DFT results

low-density amorphous InGaZnO₄ (5.53 g/cm³), Ga atom (bonded to 4 O; to 5 O without the defect; 3.08 Å from the defect) at an O vacancy holding one H (charge -1; as H on metal; the missing O was bonded to 2 In and 1 Ga; nearest metals In at 1.4 Å, In at 2.1 Å, Ga at 2.7 Å, Ga at 3.2 Å and Zn at 3.2 Å) by HSE06 on r2SCAN geometries (remark: such values missed their lab check; a learned potential made the glass; it may ionize in a larger cell; metals trap two of the electrons, and in HSE06 such forms are almost never as stable as charge +1) -> ⁷¹Ga quadrupolar coupling constant C_Q 14.1 MHz